SevenNet-l3i5+D3(BJ) (machine-learned potential) predicts that K<sub>3</sub>Cl<sub>2</sub>I (space group #187) (at 4 GPa) has an atomic volume of 29.5 A^3/atom.

PET-OMAD-S (machine-learned potential) predicts that Al<sub>2</sub>AsSb (space group #160) has a C44 of 27.69 GPa.

SevenNet-l3i5 (machine-learned potential) gives AlNbO<sub>4</sub> (space group #65) (+2% uniaxial strain along [001]) an atomic volume of 10.7 A^3/atom.

PBE+D3(BJ) predicts that Al<sub>2</sub>SeS (space group #187) (P-6m2 order with 33% unlike pairs) has a lattice parameter a of 3.638 Å, a unit-cell edge length c of 16.04 Å, a mass per unit volume of 2.981 g cm⁻³ and a mean nearest-neighbour (NN) spacing of 2.382 Å.

GGA-PBE predicts that Cd2SeTe (space group P3m1) (+0.8% biaxial strain in the (0001) plane) has a lattice parameter a of 4.568 Å, a unit-cell edge length c of 7.372 Å, a mass per unit volume of 5.377 g cm⁻³, a mean nearest-neighbour (NN) spacing of 2.741 Å, a minimum first-shell distance around Te of 2.833 Å and a first-shell Te bond distance (max.) of 2.871 Å.

PBEsol+U predicts that ScCu<sub>2</sub>GaO<sub>4</sub> (space group #164) (-3% biaxial strain in the (0001) plane) has a calculated E<sub>g</sub> (direct) of 2.008 eV.

r²SCAN predicts that GaB<sub>3</sub>N<sub>3</sub>As (space group #8) has a calculated electronic band gap of 0.59 eV.

EAM (force field) predicts that CoNi<sub>2</sub>Al (space group #166) (remark: doubtful: it relaxed to a cell whose proportions differ from the given one's by over 8%) has a wavenumber of the lowest-lying optical phonon at the Brillouin zone centre (negative if imaginary) of 83.98 cm-1.

PET-MAD-S 1.6+D3(BJ) (machine-learned potential) gives HgZn<sub>3</sub>S<sub>4</sub> (space group #156) a Hill shear modulus of 25.65 GPa, a Hill Young's modulus E<sub>H</sub> of 68.75 GPa, a C11 of 104.2 GPa, a C12 of 54.37 GPa, a C13 of 47.75 GPa and a C33 of 140.1 GPa.

MACE-MPA-0+D3(BJ) (machine-learned potential) gives HfZrO<sub>4</sub> (space group #7) (-1% uniaxial strain along [100]) an E<sub>strain</sub> of 0.696 meV atom⁻¹ and an applied uniaxial stress (σ > 0 for tension) of -1.861 GPa.

SevenNet-l3i5 (machine-learned potential) predicts that In<sub>4</sub>PSb<sub>3</sub> (space group #115) (on the lattice of In4AsSb3) has a wavenumber of the lowest-lying optical phonon at the Brillouin zone centre (negative if imaginary) of 33.82 cm-1.

GLLB-SC gives K<sub>2</sub>SeBr<sub>6</sub> (space group #225) (+1% uniaxial strain along [111]) (remark: doubtful) a hole effective mass (harmonic mean over directions) of 1.907 m0.